Calculated properties

Formula & Symmetry & System & Functional & Total magnetic moment per cell [μ_B] & Highest spin magnetic moment among all atomic sites [μ_B] \\
\hline
LaYAlGaO6 & R3, No. 146 & Zn-for-Al substitution, 1 in 4 & r2SCAN meta-GGA & 0.997 & 0.098 \\
AlBN2 & Pm & neutral N interstitial, 32-atom cell & DFT (PBEsol) & 1 & 0.323 \\
willemite-II Si3N4 & I-43d, No. 220 & C-for-N substitution, 1 in 16 & DFT (PBEsol) & 1 & 0.218 \\
ScBiAl2O6 & R3 & Sn substituting for Bi, 1 in 4 & r2SCAN meta-GGA & 0.999 & 0.363 \\